Computed values

a-Si0.78Al0.22O1.05N0.56 was studied in r2SCAN+rVV10 (remark: a learned potential made the glass), where its density equals 2.702 g/cm³, its Young's modulus equals 133 GPa, its mean coordination of the cations equals 4.04, its mean bond length equals 1.706 Å and its formation energy equals -2.24 eV/atom.

Within r2SCAN+rVV10, amorphous Si68Zn32 oxide (remark: a learned potential made the glass) is found to have a density of 2.963 g/cm³, a Young's modulus of 62.0 GPa, a mean coordination of the cations of 3.96, a mean bond length of 1.730 Å and a formation energy of -2.61 eV/atom.

a-La2O3-GeO2-Nb2O5-TiO2 (33.3 mol% La2O3, 17.8 mol% TiO2 and 14.8 mol% Nb2O5, balance GeO2) was studied in r2SCAN+rVV10 (remark: a learned potential made the glass), where its density equals 5.323 g/cm³, its Young's modulus equals 78.1 GPa, its mean coordination of the cations equals 6.06, its mean bond length equals 2.227 Å and its formation energy equals -3.10 eV/atom.

a-SiO2-Na2O-ZrO2 (18.8 mol% ZrO2 and 17.6 mol% Na2O, balance SiO2) was studied in r2SCAN+rVV10 (remark: a learned potential made the glass), where its density equals 2.850 g/cm³, its Young's modulus equals 59.1 GPa, its mean coordination of the cations equals 4.62, its mean bond length equals 1.980 Å and its formation energy equals -2.95 eV/atom.

a-TiO2-Ta2O5-SiO2-ZrO2 (20.5 mol% Ta2O5, 13.3 mol% SiO2 and 12 mol% ZrO2, balance TiO2) was studied in r2SCAN+rVV10 (remark: a learned potential made the glass), where its density equals 5.260 g/cm³, its Young's modulus equals 102 GPa, its mean coordination of the cations equals 5.48, its mean bond length equals 1.940 Å and its formation energy equals -3.18 eV/atom.

Within r2SCAN+rVV10, a-Al2O3-HfO2-ZrO2-Y2O3 (26 mol% HfO2, 11.4 mol% ZrO2 and 4.9 mol% Y2O3, balance Al2O3) (remark: a learned potential made the glass) is found to have a density of 4.851 g/cm³, a Young's modulus of 160 GPa, a mean coordination of the cations of 5.20, a mean bond length of 1.939 Å and a formation energy of -3.40 eV/atom.

Within r2SCAN+rVV10, amorphous Si60B26Sr14 oxide (remark: a learned potential made the glass) is found to have a density of 2.548 g/cm³, a Young's modulus of 53.5 GPa, a mean coordination of the cations of 4.13, a mean bond length of 1.795 Å and a formation energy of -2.92 eV/atom.

a-SiO2-B2O3-MgO (17.6 mol% B2O3 and 15.3 mol% MgO, balance SiO2) was studied in r2SCAN+rVV10 (remark: a learned potential made the glass), where its density equals 2.184 g/cm³, its Young's modulus equals 53.1 GPa, its mean coordination of the cations equals 3.78, its mean bond length equals 1.625 Å and its formation energy equals -2.82 eV/atom.

Within a learned potential, amorphous As24Ge11.5Sb10Se54.5 is found to have a density of 4.432 g/cm³, a number density of 32.73 atoms/nm³ and a mean coordination of 2.607.

a-Al0.62La0.38O1.5 was studied in r2SCAN+rVV10 (remark: a learned potential made the glass), where its density equals 4.578 g/cm³, its Young's modulus equals 101 GPa, its mean coordination of the cations equals 5.33, its mean bond length equals 2.149 Å and its formation energy equals -3.46 eV/atom.

Within r2SCAN+rVV10, a-SiO2-MgO-La2O3 (29 mol% MgO and 3.6 mol% La2O3, balance SiO2) (remark: a learned potential made the glass) is found to have a density of 2.847 g/cm³, a Young's modulus of 75.2 GPa, a mean coordination of the cations of 4.39, a mean bond length of 1.835 Å and a formation energy of -3.03 eV/atom.

a-As32Te28Ge25Se15 was studied in r2SCAN+rVV10 (remark: a learned potential made the glass), where its density equals 5.037 g/cm³, its Young's modulus equals 25.4 GPa, its mean coordination equals 2.83, its mean bond length equals 2.541 Å and its formation energy equals 0.0241 eV/atom.